Calculated properties

Calculations on rhombohedral hafnium palladium carbide (Hf4PdC3) (space group R-3m) (compare: mixture) with LDA against the same mixture relaxed again yield a LDA energy relative to the mixture of competing phases of 58 meV/atom.
Calculations on La2ZnNiO6 (space group R-3) (compare: mixture) with LDA against the same mixture relaxed again yield a LDA energy relative to the mixture of competing phases of -46 meV/atom.
With LDA against the same mixture relaxed again, we obtain for tetragonal zirconium copper antimonide (Zr2CuSb3) (space group P-4m2) (compare: mixture) a LDA energy relative to the mixture of competing phases of 68 meV/atom.